Simulation summary

Compound	Symmetry	Functional	Theoretical E$_{gap}$ [eV]
ZrNi4S4	I-42m	GGA-PBEsol	0.00